{"compound": "aqueous conversion of [TiO(C4H6O6)(H2O)4]²⁺ (distorted octahedral, singlet, ligand bound by 1 carboxyl O, protonated at alcohol O ×2 and carboxyl O ×2) to [TiO(C4H6O6)(H2O)3]²⁺ (octahedral, singlet, ligand bound by 1 alcohol OH and 1 carboxyl O, protonated at alcohol O, carboxyl O ×2 and coordinated alcohol O)", "system": "balanced by liquid water; ligand, in any protonation state: L-tartrate", "method": "LC-ωPBE-D3(BJ)/SMD//B3LYP-D4 with no outer waters", "remark": "not checked against measurements", "standard Gibbs energy change at 25 °C [kJ/mol]": -7.4}
{"compound": "isolated neutral Na–S atom pair", "system": "lowest-lying state found, taken as positive with the positive pole at S", "method": "scalar-relativistic r2SCAN", "dipole moment at a separation of 0.125 Å [D]": 2.27, "dipole moment at a separation of 0.15 Å [D]": 1.84, "dipole moment at a separation of 0.2 Å [D]": 3.73, "dipole moment at a separation of 0.25 Å [D]": 1.14, "dipole moment at a separation of 0.3 Å [D]": 1.16, "dipole moment at a separation of 0.35 Å [D]": -0.64}
{"compound": "HfO2/SiO2/Si0.75Ge0.25(001) (channel strained to Si)", "system": "O atom (bonded to 1 Si at 1.56 Å and 1 Hf at 2.01 Å with an angle of 126°; 0.1 Å into the amorphous HfO2 from the SiO2/HfO2 interface nearest the channel's upper face) in a stack", "method": "PBEsol ΔSCF on HSE06 geometries", "remark": "atoms' shifts narrowly missed their lab check; one small model of the interface; the alloy is an ordered stand-in; a final state kept from drawing electrons into an empty level; includes this model's interface dipole", "O 1s XPS chemical shift referenced to the mean line in the interior of the amorphous SiO2 above the channel [eV]": -1.53, "O 1s initial-state shift with respect to the average binding energy in the interior of the amorphous SiO2 on top of the channel [eV]": -1.09, "screening contribution to the O 1s binding-energy shift, referenced to the average inside the amorphous SiO2 on top of the channel [eV]": -0.44}
{"compound": "freestanding Hf0.5Zr0.5O2 membrane with (100) faces and 6 cation layers, derived from the polar oIII polymorph (Pca2_1)", "system": "polar c axis, layer-by-layer Hf/Zr ordering, 2 adsorbed H2O per face per 26 Å² surface unit cell", "method": "r2SCAN+rVV10", "remark": "not checked against measurements", "⟨d(M–H2O)⟩ for H2O bound to 1 cation on the P+ face [angstrom]": 2.31, "mean q_Bader of H2O bound to 1 cation (P+ surface) [e]": 0.02}
{"compound": "bare Rh(111)", "system": "C atom (in CH3AlCl; bonded to 3 H and Al) of reacted AlMe2Cl (split into CH3AlCl (on Rh) and CH3 (on Rh)), coverage 1.01 per nm²", "method": "RPBE ΔSCF on r2SCAN+rVV10 geometries", "remark": "not checked against measurements; other products may be lower", "C 1s core-level shift (CLS) referenced to C coordinated by 3 H and Al in the free AlMe2Cl molecule, aligned to the vacuum level by adding the adsorbate-free surface's work function [eV]": -1.73}
{"compound": "GaN", "space_group": "No. 186", "system": "Zr replacing Ga at the I1 fault, (0001) plane,, in the q = +1 charge state", "method": "HSE06 on r2SCAN geometries", "remark": "not checked against measurements", "dopant segregation energy at the site closest to the fault plane, taken from the side of the polar fault with the lower dopant energy, negative values meaning segregation is favored [eV]": 0.030, "dopant segregation energy at the most favorable site near the fault, taken from the side of the polar fault with the lower dopant energy, negative values meaning segregation is favored [eV]": 0.003}
{"compound": "AlNi", "space_group": "No. 221", "system": "isotropic in-plane tensile strain, (100) orientation, out-of-plane lattice spacing optimized", "method": "r2SCAN", "strain energy at 0.8% biaxial strain [meV per atom]": 0.9, "strain energy at 2% biaxial strain [meV per atom]": 5.8, "strain energy at 4% biaxial strain [meV per atom]": 23.3, "strain energy at 6% biaxial strain [meV per atom]": 52.4}
{"compound": "Si(100)-(2×1), with one H on each dimer atom", "system": "one impact of a neutral 25 eV Ar atom, incident along the normal, on a line that passes 1.92 Å from Si 1.2 Å below the top and 0.14 Å from Si 2.5 Å below the top, slab at 0 K, depths below the host's highest atom, negative above it", "method": "r2SCAN molecular dynamics", "remark": "one trajectory, not a mean", "distance from the projectile to the nearest atom at 1.2 fs [angstrom]": 3.02, "distance from the projectile to the nearest atom at 7.1 fs [angstrom]": 2.81, "distance from the projectile to the nearest atom at 13 fs [angstrom]": 2.75, "distance from the projectile to the nearest atom at 19 fs [angstrom]": 2.77, "distance from the projectile to the nearest atom at 25.1 fs [angstrom]": 2.37, "distance from the projectile to the nearest atom at 31.7 fs [angstrom]": 1.98}
{"compound": "zinc-blende InP", "space_group": "F-43m", "system": "interstitial F, charge -1, no free-carrier scattering, 1e20 defects/cm³", "method": "PBEsol (partly with r2SCAN force constants) + T-matrix and Boltzmann transport", "remark": "the same calculation in r2SCAN missed its lab check on dopants that give free carriers; the defect's scattering is probably a little low", "average phonon-defect relaxation rate 1/τ at 0.5 THz, force-constant change only [ns⁻¹]": 0.044, "average phonon-defect relaxation rate 1/τ at 1 THz, force-constant change only [ns⁻¹]": 1.1, "average phonon-defect relaxation rate 1/τ at 1.5 THz, force-constant change only [ns⁻¹]": 14, "average phonon-defect relaxation rate 1/τ at 2 THz, force-constant change only [ns⁻¹]": 27, "average phonon-defect relaxation rate 1/τ at 3 THz, force-constant change only [ns⁻¹]": 22}
{"compound": "amorphous InGaZnO4 (cooled at 3 K/ps)", "system": "In atom (with a share of the trapped electrons; neighbours O at 2.06, 2.21, 2.41 and 2.42 Å; nearest metal In at 2.85 Å; 2.13 Å from the defect) at an O vacancy holding one H (charge -1; as H on metal; the missing O was bonded to 2 In, 1 Ga and 1 Zn; nearest metals In at 1.3 Å, In at 2.1 Å, Ga at 2.3 Å, Zn at 2.7 Å and Ga at 3.4 Å)", "method": "HSE06 on r2SCAN geometries", "remark": "such values missed their lab check, which had only other elements; a learned potential made the glass; metals trap two of the electrons, and in HSE06 such forms are almost never as stable as charge +1; the sign means little, as η is near 1", "nuclear quadrupole interaction constant C_Q(¹¹⁵In) [MHz]": -368, "electric-field-gradient (EFG) asymmetry η": 0.99}
{"compound": "4H-CSi", "system": "Co dopant on a Si site, at the h site of Si, total magnetic moment 3 μ_B for q = 0 and 4 μ_B for q = -1, metastable configuration for q = 0", "method": "DD-r2SCAN", "remark": "the spin is unsure", "charge-state transition level (-1/0) referenced to the VBM [eV]": 0.99, "charge-state transition level (-1/0) under the CBM [eV]": 2.51}
{"compound": "single Rh atom on free-standing ML 1H-MoTe2 with one empty Te column", "system": "at the transition state for crossing the sheet", "method": "r2SCAN+rVV10", "d⊥ from the sheet mid-plane [angstrom]": 1.42, "net atomic charge of Rh from Bader analysis [e]": -0.56, "Hirshfeld moment on Rh [μ_B]": 0.49, "N↑ − N↓ [μ_B]": 1, "shortest Rh–Mo distance d_min [angstrom]": 2.47, "sheet deformation energy [eV]": 1.54}